First-principles data

AgSc(CO3)2 (#15)
functional: r2SCAN meta-GGA
remark: without LO-TO splitting
top zone-centre optical mode: 1567 1/cm

DyMoO4F (#14)
functional: r2SCAN meta-GGA
remark: without LO-TO splitting
top zone-centre optical mode: 995 1/cm

HfZrO4 (#109)
functional: r2SCAN meta-GGA
remark: without LO-TO splitting
top zone-centre optical mode: 790 1/cm

Sc7BCl12 (R3)
functional: r2SCAN meta-GGA
remark: without LO-TO splitting
top zone-centre optical mode: 521 1/cm